Simulation summary

[r²SCAN-D4//ωB97X-D3(BJ)] gas-phase ion-pair formation e⁻ + La(vinyl)Cl2 → LaCl2⁺ + C2H3⁻ + e⁻ (remark: not checked against measurements): Eth (thermochemical, 0 K) = 8.67 eV
[PBE0-D3(BJ)//ωB97X-D3(BJ)] gas-phase dissociation CuCp(N2) → Cu(N2) + Cp (remark: not checked against measurements; a ligand is only loosely held, with no true bond): bond strength (BDE, 0 K) = 3.30 eV